DFT results

Q: What does r²SCAN give for VPd$_{12}$Al$_{3}$ (space group P4/mmm)?
A: The theoretical band-gap energy is 0.0 eV.

Q: What does HSE give for Pb$_{2}$TcBr$_{8}$ (space group C2/m)?
A: The theoretical band-gap energy is 2.2 eV.